First-principles data

a single gas-phase pair of neutral Mg and Y atoms (best candidate found for the electronic ground state) was studied in scalar-relativistic r2SCAN, where its E_HOMO at R = 0.2 Å equals -2.75 eV, its E_HOMO at R = 0.25 Å equals -2.61 eV, its E_HOMO at R = 0.3 Å equals -3.59 eV, its E_HOMO at R = 0.35 Å equals -3.11 eV, its E_HOMO at R = 0.4 Å equals -2.57 eV and its E_HOMO at R = 0.45 Å equals -2.14 eV.
Within scalar-relativistic r2SCAN, an isolated pair of neutral Be and Br atoms (lowest electronic state found) is found to have an E_HOMO at R = 0.35 Å of -2.71 eV, an E_HOMO at R = 0.4 Å of -2.40 eV, an E_HOMO at R = 0.45 Å of -2.30 eV, an E_HOMO at R = 0.5 Å of -2.28 eV, an E_HOMO at R = 0.6 Å of -2.31 eV and an E_HOMO at R = 0.7 Å of -2.51 eV.
the isolated neutral Ru–Ru diatomic system (best candidate found for the electronic ground state) was studied in scalar-relativistic r2SCAN, where its E_HOMO at R = 0.7 Å equals -4.32 eV, its E_HOMO at R = 0.8 Å equals -4.16 eV, its E_HOMO at R = 0.9 Å equals -4.33 eV, its E_HOMO at R = 1 Å equals -4.31 eV, its E_HOMO at R = 1.1 Å equals -3.67 eV and its E_HOMO at R = 1.2 Å equals -3.72 eV.
Within scalar-relativistic r2SCAN, a single gas-phase pair of neutral Nb and Tc atoms (best candidate found for the electronic ground state) is found to have an E_HOMO at R = 0.7 Å of -2.69 eV, an E_HOMO at R = 0.8 Å of -3.26 eV, an E_HOMO at R = 0.9 Å of -3.52 eV, an E_HOMO at R = 1 Å of -3.56 eV, an E_HOMO at R = 1.1 Å of -3.55 eV and an E_HOMO at R = 1.2 Å of -3.58 eV.
Within scalar-relativistic r2SCAN, a single gas-phase pair of neutral Ag and Cs atoms (best candidate found for the electronic ground state) is found to have an E_HOMO at R = 2.4 Å of -3.30 eV and an E_HOMO at R = 2.6 Å of -3.30 eV.
Within scalar-relativistic r2SCAN, an isolated pair of neutral He and Te atoms (lowest electronic state found) is found to have an E_HOMO at R = 0.8 Å of -6.69 eV, an E_HOMO at R = 0.9 Å of -6.50 eV, an E_HOMO at R = 1 Å of -6.36 eV, an E_HOMO at R = 1.1 Å of -6.24 eV, an E_HOMO at R = 1.2 Å of -6.14 eV and an E_HOMO at R = 1.3 Å of -6.04 eV.
a single gas-phase pair of neutral Cl and V atoms (best candidate found for the electronic ground state) was studied in scalar-relativistic r2SCAN, where its E_HOMO at R = 1.1 Å equals -4.43 eV, its E_HOMO at R = 1.2 Å equals -3.94 eV, its E_HOMO at R = 1.3 Å equals -3.69 eV, its E_HOMO at R = 1.4 Å equals -3.71 eV, its E_HOMO at R = 1.5 Å equals -3.27 eV and its E_HOMO at R = 1.6 Å equals -3.42 eV.
a single gas-phase pair of neutral Mg and Os atoms (best candidate found for the electronic ground state) was studied in scalar-relativistic r2SCAN, where its E_HOMO at R = 1.2 Å equals -3.74 eV, its E_HOMO at R = 1.3 Å equals -3.53 eV, its E_HOMO at R = 1.4 Å equals -4.09 eV, its E_HOMO at R = 1.5 Å equals -3.87 eV, its E_HOMO at R = 1.6 Å equals -3.60 eV and its E_HOMO at R = 1.8 Å equals -3.15 eV.
a single gas-phase pair of neutral F and Ru atoms (best candidate found for the electronic ground state) was studied in scalar-relativistic r2SCAN, where its E_HOMO at R = 0.2 Å equals -4.81 eV, its E_HOMO at R = 0.25 Å equals -4.63 eV, its E_HOMO at R = 0.3 Å equals -4.51 eV, its E_HOMO at R = 0.35 Å equals -4.60 eV, its E_HOMO at R = 0.4 Å equals -4.82 eV and its E_HOMO at R = 0.45 Å equals -5.03 eV.
an isolated pair of neutral Ni atoms (lowest electronic state found) was studied in scalar-relativistic r2SCAN, where its E_HOMO at R = 2 Å equals -3.65 eV.
Within scalar-relativistic r2SCAN, an isolated pair of neutral Be and Cs atoms (lowest electronic state found) is found to have an E_HOMO at R = 0.125 Å of -2.50 eV, an E_HOMO at R = 0.15 Å of -2.46 eV, an E_HOMO at R = 0.2 Å of -2.44 eV, an E_HOMO at R = 0.25 Å of -2.45 eV, an E_HOMO at R = 0.3 Å of -2.51 eV and an E_HOMO at R = 0.35 Å of -2.65 eV.
Within scalar-relativistic r2SCAN, an isolated pair of neutral Kr and Cd atoms (lowest electronic state found) is found to have an E_HOMO at R = 3.5 Å of -5.68 eV.
a single gas-phase pair of neutral Ru and Bi atoms (best candidate found for the electronic ground state) was studied in scalar-relativistic r2SCAN, where its E_HOMO at R = 0.9 Å equals -4.20 eV, its E_HOMO at R = 1 Å equals -5.24 eV, its E_HOMO at R = 1.1 Å equals -5.41 eV, its E_HOMO at R = 1.2 Å equals -4.98 eV, its E_HOMO at R = 1.3 Å equals -4.47 eV and its E_HOMO at R = 1.4 Å equals -3.88 eV.
a single gas-phase pair of neutral Mg and Pb atoms (best candidate found for the electronic ground state) was studied in scalar-relativistic r2SCAN, where its E_HOMO at R = 0.25 Å equals -3.67 eV, its E_HOMO at R = 0.3 Å equals -3.67 eV, its E_HOMO at R = 0.35 Å equals -6.71 eV, its E_HOMO at R = 0.4 Å equals -7.47 eV, its E_HOMO at R = 0.45 Å equals -7.16 eV and its E_HOMO at R = 0.5 Å equals -6.40 eV.
Within scalar-relativistic r2SCAN, a single gas-phase pair of neutral Zn and Lu atoms (best candidate found for the electronic ground state) is found to have an E_HOMO at R = 0.35 Å of -5.49 eV, an E_HOMO at R = 0.4 Å of -6.63 eV, an E_HOMO at R = 0.45 Å of -6.68 eV, an E_HOMO at R = 0.5 Å of -5.33 eV, an E_HOMO at R = 0.6 Å of -4.81 eV and an E_HOMO at R = 0.7 Å of -3.78 eV.
Within scalar-relativistic r2SCAN, an isolated pair of neutral Ca and Zn atoms (lowest electronic state found) is found to have an E_HOMO at R = 0.5 Å of -3.89 eV, an E_HOMO at R = 0.6 Å of -3.68 eV, an E_HOMO at R = 0.7 Å of -3.52 eV, an E_HOMO at R = 0.8 Å of -3.52 eV, an E_HOMO at R = 0.9 Å of -3.53 eV and an E_HOMO at R = 1 Å of -3.50 eV.